DFT results

## β-Si3N4(0001) (NH2: 6.0 nm⁻², NH: 6.0 nm⁻²), etch step (*N)2(*NH)Si(OH) + HF(g) → (*N)(*NH)SiF(OH) + *NH (HF breaking the Si-N back bond (to *N)), A_cell = 1.50 nm²
r2SCAN+rVV10 results
zero-point energy term ΔZPE in the reaction barrier from the adsorbed state: 0.03 eV
ΔZPE (separated reactants → TS): 0.09 eV
ZPE(adsorbed reactant state) − ZPE(separated reactants): 0.06 eV
ΔZPE of reaction, from isolated reactants to product: 0.10 eV

## SiO2 (amorphous, F coverage 4.1 nm⁻²), etch step (*O)2SiF2 + HF(g) + H2O(g) → (*O)SiF3 + *OH + H2O(g) (HF breaking the Si-O back bond, with H2O as the proton's relay), Si site with initial bond lengths Si-F 1.56, 1.58 Å and Si-O 1.60, 1.61 Å, breaking the 1.61 Å bond, 1.45 nm² cell
r2SCAN+rVV10 results
remark: one patch of a glass that a learned potential made; one site of one small amorphous model; the surface is metastable, as it has a lower form
zero-point energy term ΔZPE in the reaction barrier from the adsorbed state: 0.01 eV
ΔZPE (separated reactants → TS): 0.18 eV
ZPVE correction to ΔE_coads of the two molecules in the pre-reaction state: 0.17 eV
zero-point vibrational energy (ZPVE) correction to the reaction energy, with reactants and products at infinite separation: 0.09 eV